First-principles data

Crystal & Case & Theory & Remark & Result \\
\hline
polar Pca2₁ phase of ZrO$_2$ with 12.5 cat.% La and 6.25 cat.% Mo & fully relaxed, one Zr$_{26}$La$_4$Mo$_2$O$_{64}$ SQS, uniform shift-across (SA) switching path through Pbcm, O passing through the cation planes & r2SCAN+rVV10 & - & V$_{TS}$ per cation 34.60 Å3; computed band gap E$_g$ (at the transition state) 1.7 eV \\
vacancy-compensated La-doped zinc-blende Zn$_{0.67}$Mg$_{0.33}$O (La on 8.33% and vacancies on 4.17% of cation sites) & fully relaxed, single Zn$_{26}$Mg$_{16}$La$_4$O$_{48}$ SQS & r2SCAN+rVV10 & - & V/N$_{cation}$ 24.36 Å3 \\
N-substituted m-phase Hf$_{0.5}$Zr$_{0.5}$O$_2$ (P21/c) with an anion-site N fraction of 3.12% and a compensating O-vacancy fraction of 1.56% & on a (111) polar-phase template at -2% epitaxial strain, in its own energetically favored orientation, one Hf$_{16}$Zr$_{16}$O$_{61}$N$_2$ quasirandom configuration & r2SCAN+rVV10 & the monoclinic phase is strongly distorted & V/N$_{cation}$ 34.55 Å3; average in-plane normal stress, (σ$_1$ + σ$_2$)/2, tension positive -2.4 GPa \\
tetragonal (P42/nmc) Hf0.5Zr0.5O2 with Sc on 9.38% of the cation sites and P on 9.38% of the cation sites & stress-free, one quasi-random Hf13Zr13Sc3P3O64 cell & r2SCAN+rVV10 & the tetragonal cell is distorted, and is tetragonal only on average & V/N$_{cation}$ 33.19 Å3 \\